Simulation summary

At the DFT-LDA level, MgC₂ (P4₂/mnm, no. 136) ((001) in-plane biaxial strain of +0.8%) shows a median of the optical transition energies of 6.359 eV, an E_strain of 1.141 meV per atom and a direction-averaged in-plane stress σip (positive for tension) of 1.929 GPa. According to DFT (r2SCAN), body-centered cubic Ag₃PO₄ ((001) in-plane biaxial strain of +2.25%) has a median of the optical transition energies of 8.129 eV, an E_strain of 3.749 meV per atom and a direction-averaged in-plane stress σip (positive for tension) of 2.083 GPa. According to DFT (PBEsol), Li₂InGaS₄ (I-42m, no. 121) has a median of the optical transition energies of 6.150 eV. At the LAK level, Mg2PN3 (Cmc21) (+1.5% uniaxial strain along [001]) shows a median of the optical transition energies of 10.21 eV, an E_strain of 0.926 meV per atom and a stress along the uniaxial loading direction (positive for tension) of 2.263 GPa. At the DFT (PBEsol) level, Li3NbO4 (I-43m) shows a median of the optical transition energies of 8.155 eV. At the DFT (r2SCAN) level, BaSrO₄ (C2/m, no. 12) (under an applied pressure of 8 GPa) shows a median of the optical transition energies of 10.86 eV. At the DFT (r2SCAN) level, OII-HfO₂ (-1% [010] uniaxial strain) shows a median of the optical transition energies of 9.502 eV, an E_strain of 1.020 meV per atom and a stress along the uniaxial loading direction (positive for tension) of -3.040 GPa. According to G0W0+BSE, Li2BaSiO4 (I-42m) (-1% biaxial strain in the (100) plane) has a median of the optical transition energies of 10.80 eV. According to r2SCAN+rVV10, Pb5GeO8 (P-1) has a median of the optical transition energies of 5.577 eV. According to DFT (PBEsol), Sr₂LuSbO₆ (C2/m, no. 12) has a median of the optical transition energies of 8.682 eV. According to DFT (r2SCAN), MgB₂GeO₆ (R-3, no. 148) (under an applied pressure of 8 GPa) has a median of the optical transition energies of 13.27 eV. According to DFT (PBEsol), Mg₂MoO₅ (Cmcm, no. 63) (under an applied pressure of 15 GPa) has a median of the optical transition energies of 4.915 eV. At the DFT (PBEsol) level, SrCuSeF (P4/nmm, no. 129) shows a median of the optical transition energies of 5.119 eV. At the DFT (r2SCAN) level, SnGaF₅ (C2/c, no. 15) shows a median of the optical transition energies of 8.300 eV. According to SCAN, Li₅AgO₄ (C2/m, no. 12) has a median of the optical transition energies of 4.495 eV. According to DFT (PBEsol), ZrSeTe (I2₁2₁2₁, no. 24) has a median of the optical transition energies of 3.205 eV. According to r2SCAN+rVV10, SrPbGeSe₄ (Ama2, no. 40) ([100], [010] shear strain component = +3.6%) has a median of the optical transition energies of 4.510 eV, an E_strain of 1.690 meV per atom and a τ of 0.532 GPa. According to DFT (PBEsol), MgGeF₆ (P-31c, no. 163) (in the unit cell of MgTiF₆) has a median of the optical transition energies of 14.14 eV. At the DFT (r2SCAN) level, Ca₂CdZnSe₄ (Fmm2, no. 42) shows a median of the optical transition energies of 5.622 eV. At the DFT (PBEsol) level, Cu₃AgZn₂Si₂Te₈ (C2, no. 5) ((010) in-plane biaxial strain of +1%) shows a median of the optical transition energies of 2.947 eV, an E_strain of 1.015 meV per atom and a direction-averaged in-plane stress σip (positive for tension) of 0.620 GPa. According to DFT (r2SCAN), LiAg₂Cl₃ (Fmmm, no. 69) has a median of the optical transition energies of 8.728 eV. According to rev-vdW-DF2, MoO₃-II ((001) plane strained biaxially by -1.5%, remaining dimensions unchanged) has a median of the optical transition energies of 5.145 eV, an E_strain of 5.751 meV per atom and a direction-averaged in-plane stress σip (positive for tension) of -4.572 GPa. At the mBJ level, Sn₃GeTe₄ (P2/c, no. 13) (+3% [001] uniaxial strain) (remark: doubtful: so small a gap may close between the k-points) shows a median of the optical transition energies of 1.674 eV. At the DFT (PBEsol) level, Al7N3Sb2As2 (P1) (on the lattice of Ga7N3Sb2As2) shows a median of the optical transition energies of 3.363 eV.